Calculated properties

β-Si3N4 (P6_3/m), Pt_{Si} center, charge -3, spin 1/2, about C1 symmetry, nucleus: N with 3 Si at 1.70 to 1.82 Å, 3.02 Å from the atom with the most spin / r2SCAN on HSE06 geometries / ¹⁴N NQCC -1.97 MHz / local spin population from Voronoi analysis 0.012 electrons